Computed values

With DFT-PBEsol, we obtain for the V_Se (q = 0) defect (site 1 of 2) in Ge₆S₃Se₂Te [P3m1] (36-atom supercell) an average outward displacement of the defect's nearest neighbors of -0.142 angstrom and a largest host-atom relaxation distance of 0.279 angstrom.
Calculations on the (010) surface of SnGe4Se2Te3 [Cm] (4.1 Å film) with DFT-PBEsol yield a surface energy γ of 0.3 J/m².
With DFT-PBE, we obtain for the Ta_Hf defect (site 2 of 2) in Hf₂GeSiO₈ [C2] (1-in-4 replacement) a theoretical largest energy gap near the Fermi level of 3.527 eV and a theoretical electronic gap between occupied and empty levels of 0.588 eV.
With GFN1-xTB (tight binding), we obtain for Si₉Ge₃N₁₆ [P1] an arithmetic mean of the Voigt and Reuss shear moduli of 82.16 GPa, a Hill-averaged Young's modulus of 211.6 GPa and a Poisson's ratio νH in the Hill approximation of 0.288.